| compound | symmetry | system | theory | remark | conduction-band effective mass [m0] | lab value |
|---|---|---|---|---|---|---|
| K₂LiGaF₆ | Fm-3m, No. 225 | P = 2.5 GPa | PBEsol+D3(BJ) | - | 0.66 | - |
| Ga₅P₃Se₃ | Pmm2, No. 25 | - | DFT-r2SCAN | - | 0.22 | - |
| spinel CdIn2O4 | Fd-3m | at 4 GPa | HLE17 | - | 0.25 | - |
| SrCaSn₂O₆ | P4/mmm, No. 123 | - | DFT-r2SCAN | - | 0.23 | - |
| Na₂Ta₂Se₃S | P3m1, No. 156 | +2% equibiaxial strain in (0001), other strain components zero | DFT-PBEsol | - | 0.50 | - |
| K₂CaPbI₆ | Fm-3m, No. 225 | - | DFT-r2SCAN | - | 0.36 | - |
| K₂CdSnI₆ | R3, No. 146 | -1% biaxial strain parallel to (0001) | DFT-PBEsol | - | 0.35 | - |
| PbBi₂Te₂Se₂ | P2/m, No. 10 | +1.5% axial strain in the [100] direction | rev-vdW-DF2 | doubtful: the gap is so narrow that the bands may be inverted | 0.12 | - |
| CsScTe₂ | P6₃/mmc, No. 194 | - | rev-vdW-DF2 | - | 0.55 | - |
| BeCdHgSe₃ | P3m1, No. 156 | +1% biaxial strain parallel to (0001) | DFT-PBEsol | doubtful: the gap is so narrow that the bands may be inverted | 0.04 | - |
| SrPbF6 | R-3 | on the lattice of BaPbF6 | r2SCAN+D3(BJ) | - | 0.74 | - |
| Pb2Cd2SSe3 | Cm | at 3 GPa | WC | doubtful | 0.19 | - |
| BeMnS₂ | I-42d, No. 122 | P = 3 GPa | WC | doubtful | 2.49 | - |
| BiNS2F6 | Cmmm | +0.75% shear strain between [100] and [010] | HSE06+D3 | doubtful | 1.22 | - |
| InGa₇Se₇S | P3m1, No. 156 | P = 3 GPa | r2SCAN+D3(BJ) | - | 0.36 | - |
| KTlO | C2/m, No. 12 | -0.8% axial strain in the [100] direction | N12 | - | 0.41 | - |
| Lu2ScAlO6 | C2/m | +1.5% uniaxial strain along [010] | DFT-r2SCAN | - | 0.61 | - |
| AuAlSiSe₄ | I-4, No. 82 | - | DFT-r2SCAN | - | 0.19 | - |
| RbMgCrI₆ | P312, No. 149 | - | DFT-r2SCAN | doubtful: two programs disagree under PBEsol | 3.78 | - |
| Y₂S₂Te | P-3m1, No. 164 | - | DFT (LDA) | - | 0.59 | - |
| Al₅NPAs₃ | Imm2, No. 44 | lattice parameters set to Ga₅NPAs₃ values | DFT-r2SCAN | - | 0.23 | - |
| C (carbon) | C2/m, No. 12 | - | vdW-DF2 | - | 0.47 | C (diamond, Fd-3m): electron mass 0.386 m_e (single crystal, conductivity, time-resolved cyclotron resonance) |
| C₆Cl₆ (perchlorobenzene) | P2₁/c, No. 14 | - | rVV10 | - | 0.72 | - |
| AlSnTe₃ | P-31m, No. 162 | - | rMS-RPBEl | doubtful | 0.31 | - |